Simulation summary

Crystal & Case & Functional & Remark & Theoretical change in the band gap (undoped host with as many holes in jellium) [eV] & Rise of the absorption edge (undoped host with as many holes in jellium) [eV] & Optical effective mass (undoped host with as many holes in jellium) [m_e] & Unscreened plasma energy (undoped host with as many holes in jellium) [eV] \\
\hline
germanium (space group Fd-3m) substitutionally doped with aluminum to 8.1×10²⁰ atoms/cm³ (1.85 atomic percent) & periodic array of neutral dopants, at the undoped r2SCAN lattice, no spin-orbit coupling, conduction band edge taken at L & LAK on r2SCAN geometries & the same calculation in HSE06 missed its lab check & 0.004 & 0.663 & 0.304 & 1.92 \\